Al2O3 in R-3, #148 was studied in evGW@r2SCAN, where its calculated smallest valence-to-conduction band gap at the same k-point equals 9.695 eV. As measured, Al2O3 (sapphire, R-3c) has a band gap of 9.0 eV (300 K).
Na3In3SeS5 in P31m (at 1.5 GPa) was studied in r2SCAN+SOC, where its calculated smallest valence-to-conduction band gap at the same k-point equals 2.562 eV.
F5ScSr in P-1, #2 was studied in HISS, where its calculated smallest valence-to-conduction band gap at the same k-point equals 9.041 eV.
Within PBEsol, 15R-SZn is found to have a calculated smallest valence-to-conduction band gap at the same k-point of 2.140 eV. As measured, SZn (sphalerite, F-43m) has a band gap of 3.54 eV (298 K).
Within PBEsol, IrLiSnTi in F-43m, #216 (keeping the LiHfIrSn lattice) is found to have a calculated smallest valence-to-conduction band gap at the same k-point of 1.424 eV.
Al3InMg2O8 in R-3m, #166 was studied in GW (G₀W₀@HSE06), where its calculated smallest valence-to-conduction band gap at the same k-point equals 6.516 eV.
Sc2ZnGeN4 in I-4 (+2.4% biaxial strain in the (110) plane) was studied in r2SCAN, where its calculated smallest valence-to-conduction band gap at the same k-point equals 3.136 eV.
GeSiO4 in Cmmm was studied in r2SCAN, where its calculated smallest valence-to-conduction band gap at the same k-point equals 3.969 eV.
Within evGW0@r2SCAN, Ca2Ga4SO7 in R3m is found to have a calculated smallest valence-to-conduction band gap at the same k-point of 4.148 eV.
InS4Sb in P2/m, #10 (under uniaxial strain of -1.5% in the [010] direction) was studied in r2SCAN0, where its calculated smallest valence-to-conduction band gap at the same k-point equals 2.482 eV.
Within DD-r2SCANH, Al5As3P2 in I-4m2, #119 (at 1.5 GPa) is found to have a calculated smallest valence-to-conduction band gap at the same k-point of 2.483 eV.
wurtzite BeO in P6_3mc, #186 (under biaxial strain of +2% in the (10-10) plane) was studied in HSE06, where its calculated smallest valence-to-conduction band gap at the same k-point equals 9.159 eV. Measurements on unstrained BeO (wurtzite, P63mc) find a band gap of 10.59 eV.
Na2ScF5 in Immm (at 6 GPa) was studied in TASK, where its calculated smallest valence-to-conduction band gap at the same k-point equals 8.258 eV.
Within DSH, Al3As3Ga2Sb2 in Imm2, #44 (+3% equibiaxial strain in (001), other strain components zero) is found to have a calculated smallest valence-to-conduction band gap at the same k-point of 1.286 eV.
CaGa2Se2Te2 in Cccm, #66 was studied in HISS, where its calculated smallest valence-to-conduction band gap at the same k-point equals 2.218 eV and its hole effective mass mh* harmonically averaged over directions equals 0.513 m_e.
Within evGW0@PBEsol, MgZnS2 in R-3m is found to have a calculated smallest valence-to-conduction band gap at the same k-point of 3.857 eV.